CdSnSiO5 in #15, neutral Si_Sn defect, 48-atom cell, from the pure elements; hybrid DFT (HSE06); formation energy E_f: -2.3 eV
TaNb2ReS8 in #44, neutral V_S defect (site 2 of 4), 24-atom cell, from the pure elements; rVV10; formation energy E_f: 2.6 eV